- Kr (R3̄m, No. 166): LDA (VWN) (remark: doubtful: it includes the strain energy of another functional's geometry) energy relative to the hcp structure 0.54 meV/atom
- Xe (Fm3̄m, No. 225): r²SCAN (remark: doubtful: it includes the strain energy of another functional's geometry) energy relative to the hcp structure 1.81 meV/atom
- fcc Ar (Fm3̄m, No. 225): rVV10 energy relative to the hcp structure 0.10 meV/atom